Calculations on the (011) surface of Ag2Te2O7 in Imma (ending in 3 O over O and, on the other side, ending in O over 2 O) with r2SCAN yield a γ_avg of 0.94 J/m^2 and a tensile surface stress averaged over both faces and all in-plane directions of 2.2 N/m.
Calculations on the (010) surface of C6H2Cl4InN2S4 in Cmcm, no. 63 (outermost layer 2 N, subsurface 4 S and 2 Cl, from the bulk band edges) with HSE06 yield a CBM depth below vacuum of 4.80 eV.
Calculations on a Pd-on-Ca antisite defect in PdCa2O4 in Pbam, no. 55 with r2SCAN with HSE06 band edges (remark: further charges may be stable) yield a ZPL energy for hole capture by the 0 charge state of 1.37 eV, a structural relaxation energy after a defect of charge 0 captures a hole of 0.51 eV, a mean phonon energy of the q → q + 1 hole-capture transition with q = 0 of 37 meV, a Huang–Rhys factor S (lower bound, hole capture, q = 0) of 13.8, a classical activation energy for non-radiative capture of a hole by the defect with charge 0 of 0.36 eV and a peak photon energy emitted if hole capture by the 0 charge state is radiative of 0.86 eV.
With r2SCAN+rVV10, we obtain for SnSrOSe in Pnma, no. 62 a monolayer E_vac − E_VBM of 5.30 eV, a monolayer electron affinity χ of 2.87 eV, an out-of-plane distance between a layer's outermost nuclei of 5.75 Å, a repeat distance per layer in the bulk of 6.48 Å and a shortest interlayer contact of 3.45 Å.
With r2SCAN+rVV10, we obtain for AsPO4 in Pnma, no. 62 an exfoliation energy per unit area of 59.8 meV/Å², an E_exfol/atom of 179 meV/atom, a monolayer E_vac − E_VBM of 9.10 eV, a monolayer electron affinity χ of 4.08 eV and an out-of-plane distance between a layer's outermost nuclei of 4.97 Å.
Calculations on the (100) surface of Heusler Co2NbAl in Fm-3m (ending in NbAl over 2 Co) with r2SCAN yield a work function of 4.18 eV.
With r2SCAN with HSE06 band edges, we obtain for F on O's site in YScO2(O2) in Cm (site 2a at 0.59 0 0.76, in equilibrium with the phases into which the crystal would decompose) a formation energy ΔEf with the Fermi level at the center of the bandgap of 0.63 eV.
Calculations on the (010) surface of CdYbNa2Sb2 in Pmc21, no. 26 (outermost layer Na, subsurface Sb) with r2SCAN+rVV10 yield an outward relaxation of surface Na atoms relative to the slab center of -0.28 Å.
Calculations on a random substitutional alloy of Mg0.25Zn0.75V2O4 in I41/a, no. 88 with r2SCAN+U yield an average Zn–O nearest-neighbor distance of 1.97 Å and an average Mg–O nearest-neighbor distance of 1.97 Å.
Calculations on the (001) surface of Fe3Y4B6 in C2/m, no. 12 (outermost layer a half-occupied layer of Fe, subsurface 2 Y) with r2SCAN yield a work function of 3.54 eV.
Calculations on a self-localized electron in monoclinic AlGaO3 with r2SCAN (remark: no self-trapped carrier was found) yield a self-trapping energy EST of 0.00 eV.
With r2SCAN+rVV10, we obtain for gallium bismuthide in P4/nmm, no. 129 an exfoliation energy per unit area of 31.6 meV/Å², an E_exfol/atom of 83 meV/atom, a N(EF) of the monolayer of 0.32 per eV per atom, a single-layer work function Φ of 3.91 eV and an out-of-plane distance between a layer's outermost nuclei of 6.74 Å.
Calculations on substitutional Sm on the Ca site in TiCa4N4 in P-1, no. 2 (2i, frac. coords. 0.27 0.52 0.93, growth conditions minimizing the defect's E_form) with r2SCAN with HSE06 band edges yield a formation energy ΔEf with the Fermi level at the center of the bandgap of -0.49 eV.
With r2SCAN+rVV10, we obtain for ZrSe2S in P21/m, no. 11 an exfoliation energy per unit area of 18.5 meV/Å², an E_exfol/atom of 46 meV/atom, an exfoliation energy for a more favorable stacking order of 20.4 meV/Å², a monolayer E_vac − E_VBM of 5.54 eV and a monolayer electron affinity χ of 4.58 eV.
Calculations on substitutional As on the Se site in Bi4P6Se18 in P-1, no. 2 (2i, frac. coords. 0.39 0.83 0.93, growth conditions minimizing the defect's E_form) with r2SCAN+rVV10 with HSE06 band edges yield a formation energy ΔEf with the Fermi level at the center of the bandgap of 0.97 eV.
Calculations on copper tungsten sulfide in P-42m, no. 111 with r2SCAN+rVV10 yield an exfoliation energy per unit area of 17.5 meV/Å², an E_exfol/atom of 72 meV/atom and an exfoliation energy for a more favorable stacking order of 19.1 meV/Å².
With HSE06, we obtain for a complex of substitutional Nb on the Zr site and the Zr vacancy in monoclinic zirconium dioxide in P21/c, no. 14 a charge-state transition level (3−/4−) referenced to the VBM of 4.65 eV and a charge-state transition level (3−/4−) under the CBM of 0.55 eV.
Calculations on Sn2Te2Se in R-3m, no. 166 with r2SCAN+rVV10 yield an exfoliation energy per unit area of 21.4 meV/Å², an E_exfol/atom of 64 meV/atom, an exfoliation energy for a more favorable stacking order of 23.2 meV/Å², a N(EF) of the monolayer of 0.44 per eV per atom and a single-layer work function Φ of 4.89 eV.
With r2SCAN+rVV10 with HSE06 band edges, we obtain for the Mg vacancy in Cd2MgSe2S in Cmc21, no. 36 (growth conditions most conducive to defect formation) a formation energy ΔEf with the Fermi level at the center of the bandgap of 1.72 eV.
Calculations on interstitial Li in P2O5 in Fdd2 (in the growth that favours it most) with r2SCAN with HSE06 band edges (remark: further charges may be stable) yield a formation energy ΔEf with the Fermi level at the center of the bandgap of 0.75 eV.
With r2SCAN+rVV10 with HSE06 band edges, we obtain for substitutional F on the S site in InAsS3 in Pnma, no. 62 (growth environment most conducive to this defect, lattice site 4c (0.0, 0.25, 0.88)) (remark: further charges may be stable) a formation energy ΔEf with the Fermi level at the center of the bandgap of -0.16 eV.
Calculations on substitutional Si on the N site in Be2SrN2 in I4/mcm, no. 140 with r2SCAN with HSE06 band edges yield a free-to-bound emission linewidth at 300 K (hole capture in charge state -1) of 0.53 eV.
Calculations on the (20-1) surface of Bi2Ni in C2/m, no. 12 (outermost layer a half-occupied layer of Bi, subsurface Bi) with r2SCAN yield an outward relaxation of surface Bi atoms relative to the slab center of -0.32 Å.
With r2SCAN, we obtain for the (101) surface of cupric oxide in P42/mmc, no. 131 (outermost layer O, subsurface 2 Cu) a surface energy σ of 0.96 J/m^2.
With r2SCAN, we obtain for the (111) surface of TaScCa2N4 in P2/m, no. 10 (outermost layer 2 N, subsurface Ca2ScTa) a surface energy σ of 0.89 J/m^2.
Calculations on the (10-11) surface of AgPdBa6 in P-31c, no. 163 (outermost layer Ba, subsurface Ba, Ba, Ag and Pd and, on the other side, outermost layer Ba, subsurface Ba, Ba and Pd) with r2SCAN yield a γ_avg of 0.41 J/m^2 and a tensile surface stress averaged over both faces and all in-plane directions of 0.2 N/m.
With r2SCAN with HSE06 band edges, we obtain for Zn vacancy in CdZn3S4 in P-43m (in the growth that favours it most) a formation energy in the -2 charge state with the Fermi level at the valence band maximum of 4.44 eV.
With r2SCAN with HSE06 band edges, we obtain for Li on Ca's site in SrCa4O5 in C2/m (site 4i at 0.4 0 0.6, in the growth that favours it most) a formation energy ΔEf with the Fermi level at the center of the bandgap of -0.07 eV.
Calculations on the (110) surface of MgS in F-43m (ending in MgS over MgS, from the bulk band edges) with HSE06 yield an ionization potential of 7.21 eV.
With r2SCAN, we obtain for the (110) surface of Ta5Ge3 in I4/mcm, no. 140 (outermost layer a half-occupied layer of Ge, subsurface 2 Ta) a surface energy σ of 2.20 J/m^2.
Calculations on C4H4ILiO5 in P21/c, no. 14 with r2SCAN+rVV10 yield a monolayer electron affinity χ of 3.78 eV, an out-of-plane distance between a layer's outermost nuclei of 5.10 Å, a repeat distance per layer in the bulk of 6.97 Å and a shortest interlayer contact of 2.23 Å.
Calculations on the (21-30) surface of wurtzite aluminum phosphide in P63mc, no. 186 (outermost layer AlP, subsurface AlP) with r2SCAN yield an outward relaxation of surface Al atoms relative to the slab center of -0.52 Å and an outward relaxation of surface P atoms relative to the slab center of 0.15 Å.